Simulation summary

Co21In2B6 (Fm-3m) by r2SCAN+DMFT at 600 K with a fixed double counting, paramagnetic → paramagnet's gap by DMFT 0.0 eV, largest instantaneous local moment along one axis by DMFT 1.58 μB, paramagnet's largest lasting local moment along one axis by DMFT 0.53 μB
Ca3Mo2O7 (Cc), double counting: fixed, bands: pbesol, kelvin: 600 by PBEsol+DMFT at 600 K with a fixed double counting → magnetic ions' share of the states at the poorer edge of the gap by DMFT, taken as 0 if there is no gap or a wide band sets it 0.00 %
Na6BaI8 (Fm-3m) by r2SCAN+rVV10 → volume 36 Å³ per atom
(100) BaAl4O7 surface (C2/c) by r²SCAN → surface energy 1.3 J/m²